DFT results

With HSE (33% exact exchange) defect energies in mass action, we obtain for GaAs, doped with 10^16.95 cm⁻³ Be, grown at 750 °C with anion share 0.6 a log₁₀ of the hole density in cm⁻³ of 16.93. With our DFT code (r2SCAN), we obtain for GaP–GaAs alloy (35% GaAs) doped with Zn to 10^19.3 cm⁻³ and grown at 1000 °C at anion share 0.45 a log₁₀ of the hole density in cm⁻³ of 19.30, an acceptor level E_A of 0.0358 eV and a chemical potential excess over saturation of -0.640 eV. With VASP (PBEsol with hybrid band edges), we obtain for 10^20.7 cm⁻³ Nb-doped WSe2 from growth at 900 °C and anion share 0.5 a log₁₀ of the hole density in cm⁻³ of 20.70, a base-10 logarithm of the equilibrium solubility in cm⁻³ of 20.69 and a chemical potential excess over saturation of 0.00688 eV. Calculations on ZnTe, doped with 10^18 cm⁻³ P, grown at 900 °C with anion share 0 with our DFT code (r2SCAN) yield a log₁₀ of the hole density in cm⁻³ of 17.90, a base-10 logarithm of the compensating charge per cubic centimeter of 13.03 and a chemical potential excess over saturation of -1.08 eV. Calculations on SnSe, doped with 10^15.4 cm⁻³ Na, grown at 700 °C with anion share 0.9 with VASP (PBEsol with hybrid band edges) yield a log₁₀ of the hole density in cm⁻³ of 19.64, a base-10 logarithm of the compensating charge per cubic centimeter of 15.51, a base-10 logarithm of the equilibrium solubility in cm⁻³ of 20.41 and a chemical potential excess over saturation of -1.16 eV. Calculations on 10^18.3 cm⁻³ Li-doped ZnSe from growth at 1000 °C and anion share 1 with VASP (PBEsol with hybrid band edges) yield a log₁₀ of the hole density in cm⁻³ of 17.11 and a chemical potential excess over saturation of -0.546 eV. With our DFT code (r2SCAN), we obtain for WS2, doped with 10^20.55 cm⁻³ Nb, grown at 1100 °C with anion share 0.85 a log₁₀ of the hole density in cm⁻³ of 20.55 and a chemical potential excess over saturation of -0.248 eV. Calculations on 4H-SiC, doped with 10^19.05 cm⁻³ Al, grown at 1900 °C with anion share 0.8 with HSE06 defect energies with PBEsol corrections in mass action yield a log₁₀ of the hole density in cm⁻³ of 17.87, a base-10 logarithm of the compensating charge per cubic centimeter of 14.66, a base-10 logarithm of the equilibrium solubility in cm⁻³ of 19.91 and a chemical potential excess over saturation of -0.688 eV. Calculations on 10^18.4 cm⁻³ K-doped SnS from growth at 370 °C and anion share 1 with our DFT code (r2SCAN) yield a log₁₀ of the hole density in cm⁻³ of 19.70 and a chemical potential excess over saturation of -0.0265 eV. With HSE (25% exact exchange, 33% in cubic BN) defect energies in mass action, we obtain for boron-doped diamond (C) with [B] = 10^17.4 cm⁻³ grown at 830 °C a log₁₀ of the hole density in cm⁻³ of 15.74, a base-10 logarithm of the equilibrium solubility in cm⁻³ of 17.25 and a chemical potential excess over saturation of 0.0619 eV. Calculations on 10^20.22 cm⁻³ Ga-doped germanium grown at a temperature of 900 °C with VASP (PBEsol with hybrid band edges) yield a log₁₀ of the hole density in cm⁻³ of 20.22, a base-10 logarithm of the compensating charge per cubic centimeter of 14.1 and a chemical potential excess over saturation of -0.333 eV. With our DFT code (r2SCAN), we obtain for 10^17.6 cm⁻³ Cd-doped InSe from growth at 650 °C and anion share 0.85 a log₁₀ of the hole density in cm⁻³ of 17.45, a base-10 logarithm of the equilibrium solubility in cm⁻³ of 17.98 and a chemical potential excess over saturation of -0.0887 eV.